Computed values

- BeKRbH4 in Cmcm: DFT-r2SCAN mean Bader basin volume (Rb) 29.2 Å³, mean Bader basin volume (K) 22.7 Å³, mean Bader basin volume (Be) 2.2 Å³, mean Bader basin volume (H) 15.5 Å³
- Ni3Co2Te8 in C2/m: DFT-r2SCAN mean Bader basin volume (Ni) 12.6 Å³, mean Bader basin volume (Co) 12.2 Å³, mean Bader basin volume (Te) 29.9 Å³
- ZnYTlSe3 in Cmcm: r2SCAN+rVV10 mean Bader basin volume (Tl) 30.1 Å³, mean Bader basin volume (Y) 14.9 Å³, mean Bader basin volume (Zn) 13.8 Å³, mean Bader basin volume (Se) 33.4 Å³
- GaRuV6 in Pm-3: DFT-r2SCAN mean Bader basin volume (V) 11.5 Å³, mean Bader basin volume (Ru) 20.6 Å³, mean Bader basin volume (Ga) 17.0 Å³
- USn4Se7 in Cm: r2SCAN+rVV10 mean Bader basin volume (U) 20.5 Å³, mean Bader basin volume (Sn) 23.9 Å³, mean Bader basin volume (Se) 32.5 Å³
- AuRuHf2 in P4/mmm: DFT-r2SCAN mean Bader basin volume (Hf) 13.7 Å³, mean Bader basin volume (Ru) 21.6 Å³, mean Bader basin volume (Au) 23.8 Å³
- Rh2Mg9Ca3 in Immm: DFT-r2SCAN mean Bader basin volume (Ca) 16.5 Å³, mean Bader basin volume (Mg) 18.4 Å³, mean Bader basin volume (Rh) 57.6 Å³
- Y4Au3Sn in Pmm2: DFT-r2SCAN mean Bader basin volume (Y) 16.6 Å³, mean Bader basin volume (Au) 32.7 Å³, mean Bader basin volume (Sn) 34.4 Å³
- Ga3Ag2Ca in C2/m: DFT-r2SCAN mean Bader basin volume (Ca) 14.1 Å³, mean Bader basin volume (Ag) 22.6 Å³, mean Bader basin volume (Ga) 19.1 Å³
- Ca10As6O24S in P-3: DFT-r2SCAN mean Bader basin volume (Ca) 12.4 Å³, mean Bader basin volume (As) 7.4 Å³, mean Bader basin volume (O) 15.1 Å³, mean Bader basin volume (S) 36.7 Å³
- C10H23N2O2PS2 in P-1: r2SCAN+rVV10 mean Bader basin volume (C) 8.8 Å³, mean Bader basin volume (H) 6.9 Å³, mean Bader basin volume (P) 4.5 Å³, mean Bader basin volume (O) 14.3 Å³, mean Bader basin volume (N) 13.4 Å³, mean Bader basin volume (S) 33.7 Å³
- C24H28EuLiN8S4 in C2: r2SCAN+rVV10 mean Bader basin volume (Li) 3.9 Å³, mean Bader basin volume (Eu) 17.2 Å³, mean Bader basin volume (C) 9.1 Å³, mean Bader basin volume (N) 14.9 Å³, mean Bader basin volume (H) 6.4 Å³, mean Bader basin volume (S) 29.6 Å³
- Pd4La3As4 in Immm: DFT-r2SCAN mean Bader basin volume (La) 21.9 Å³, mean Bader basin volume (Pd) 20.3 Å³, mean Bader basin volume (As) 21.8 Å³
- ordered Cd0.8Zn0.2Se in R3m: r2SCAN+rVV10 mean Bader basin volume (Cd) 21.8 Å³, mean Bader basin volume (Zn) 15.8 Å³, mean Bader basin volume (Se) 33.7 Å³
- Ba4Sr5 in P63/mcm: DFT-r2SCAN mean Bader basin volume (Ba) 54.9 Å³, mean Bader basin volume (Sr) 65.0 Å³
- C6H16I2N2Pd in C2/c: r2SCAN+rVV10 mean Bader basin volume (N) 8.2 Å³, mean Bader basin volume (H) 6.4 Å³, mean Bader basin volume (Pd) 19.9 Å³, mean Bader basin volume (C) 8.4 Å³, mean Bader basin volume (I) 47.8 Å³